Calculated properties

With r2SCAN+rVV10, we obtain for the (210) facet of orthorhombic cesium thiocyanate (Pnma, no. 62) a surface energy γ of 0.23 J m-2.
With r2SCAN+rVV10, we obtain for the (21-30) facet of trigonal CaZn4Te5 (P3m1, no. 156) a surface energy γ of 0.35 J m-2.